First-principles data

[r²SCAN] VZrN₂ (R-3m, no. 166): a-axis lattice constant = 3.120 Å, unit-cell parameter c = 14.77 Å, crystallographic density Dx = 6.811 g/cm³, mean distance to the closest neighbouring atom = 2.159 Å, shortest V nearest-neighbour distance = 2.136 Å, distance from vanadium to the furthest atom in its first coordination sphere = 2.136 Å
[PBE] HfTiO4 (I-4m2), at 15 GPa (remark: without LO-TO splitting): top zone-centre optical mode = 733 cm-1